DFT results

Compound; Case; Theory; Remark; Result
rock-salt MgO with 2 Al in place of Mg and 1 vacant Mg site in a 16 f.u. cell; stress-free I4/mmm cell, most stable atomic arrangement found; PBEsol; not checked against measurements; "ω_min of the optical phonons at Γ (31-atom cell, nonanalytic term excluded) 134 cm⁻¹; maximum zone-center optical frequency ω_max for the 31-atom cell excluding LO-TO splitting 673 cm⁻¹"
8-formula-unit perovskite SrHfO₃ supercell with 1 La_Sr and 1 K_Sr; most stable of the arrangements considered, mechanically free, symmetry Pm; PBEsol; not checked against measurements; "ω_min of the optical phonons at Γ (40-atom cell, nonanalytic term excluded) 64 cm⁻¹; maximum zone-center optical frequency ω_max for the 40-atom cell excluding LO-TO splitting 811 cm⁻¹"